DFT results

formula	symmetry	case	functional	average nearest-neighbor outward relaxation at the defect site [Å]	largest atomic shift in the host crystal [Å]
Pt5InBi	P4/mmm, #123	neutral missing indium atom, 28-atom cell	DFT (r2SCAN)	-0.084	0.097